DFT results

r2SCAN+rVV10 on rescaled PBEsol geometries predicts that adsorbed atomic Cl on the (111) surface of Ir in Fm-3m (unreconstructed, with the B step (close-packed, with a triangular microfacet), on the vicinal (332) surface with terraces 12.5 Å wide, one Cl per 8.1 Å of step) (remark: this method missed its lab check) has an E_terrace − E_step (total energies at the most stable site of each kind, positive if the step is preferred) of 0.57 eV, a change in step energy per unit length on moving Cl from the terrace to the step of -70 meV/Å, a log₁₀ of the step/terrace Boltzmann population ratio per site at 25 °C (lowest-energy site of each, dilute limit) of 9.6, a log₁₀ of the step/terrace Boltzmann population ratio per site at 200 °C (lowest-energy site of each, dilute limit) of 6.1 and a log₁₀ of the step/terrace Boltzmann population ratio per site at 400 °C (lowest-energy site of each, dilute limit) of 4.3.
RPBE on rescaled PBEsol geometries predicts that the solute Ru on the (111) surface of Rh in Fm-3m (unreconstructed, with the B step (close-packed, with a triangular microfacet), on the vicinal (332) surface with terraces 12.3 Å wide, one Ru per 8.0 Å of step) (remark: the same calculation in r2SCAN+rVV10 missed its lab check; relaxed with another moment than this method's) has an E_terrace − E_step (total energies at the most stable site of each kind, positive if the step is preferred) of 0.24 eV, a change in step energy per unit length on moving Ru from the terrace to the step of -29 meV/Å, a log₁₀ of the step/terrace Boltzmann population ratio per site at 25 °C (lowest-energy site of each, dilute limit) of 4.0, a log₁₀ of the step/terrace Boltzmann population ratio per site at 200 °C (lowest-energy site of each, dilute limit) of 2.5 and a log₁₀ of the step/terrace Boltzmann population ratio per site at 400 °C (lowest-energy site of each, dilute limit) of 1.8.